Q: What does rev-vdW-DF2//r2SCAN+rVV10 give for the reaction BuCN → C5H8N* + H* (by C-H scission; BuCN = pentanenitrile) on bare Cu(111) (0.88 nm² cell) (remark: r2SCAN+rVV10 missed its lab check on barriers)?
A: The barrier height measured from the adsorbed state is 1.27 eV and the transition-state energy relative to the separated reactants is 0.56 eV.